| Compound | Case | Method | Remark | Mg 2p CEBE (zero at E_F, scale calibrated to one measured line) [eV] |
|---|---|---|---|---|
| Mo(110)/m-HfO2(010)/Mo(110) (+5.6 O/nm²) | added Mg atom (bonded to 7 O at 2.02 to 2.48 Å; 3.2 Å into the monoclinic HfO2(010) from the electrode's outer plane) at Mg on Hf's site (3.2 Å into the monoclinic HfO2(010) from the electrode's outer plane) in a stack | r2SCAN ΔSCF | atoms' shifts narrowly missed their lab check; one small model of the interface; the oxide's binding energies are probably too high | 49.84 |